Simulation summary

CsInMoWO8 (space group P3m1), neutral O vacancy (V_O) (site 4 of 4), 36-atom cell, μi = μi(pure element)
functional: PBEsol
remark: doubtful: it includes the strain energy of another functional's geometry
ΔEf: 4.2 eV

CsNC (space group Amm2)
functional: r2SCAN
calculated energy band gap: 4.7 eV

ordered Cd0.5Zn0.5S (space group P3m1)
functional: rev-vdW-DF2
enthalpy of formation: -0.8 eV per atom

GaAl2N2As(100) (space group P2_1), film thickness 5.2 Å
functional: PBE+D3(BJ)
EA: 3.9 eV

ordered Zr0.5Ti0.5Si2 (space group F222)
functional: SCAN
near-Fermi-level density of states (DOS, window half-width ≈ 0.4 eV): 0.338 states/eV per atom

Si2GeC (space group P-4m2)
functional: r2SCAN
near-Fermi-level density of states (DOS, window half-width ≈ 0.4 eV): 0.163 states/eV per atom

CsCl, (001) film, about 11 Å thick, with Ag for the outermost Cs
functional: PBE
average nearest-neighbour interatomic distance: 2.913 Å
z_max − z_min of the atomic positions: 6.374 Å
substituent–host NN distance in the slab: 2.639 Å

ordered Hf0.75Ti0.25C (space group Pm-3m)
functional: PBEsol
near-Fermi-level density of states (DOS, window half-width ≈ 0.4 eV): 0.149 states/eV per atom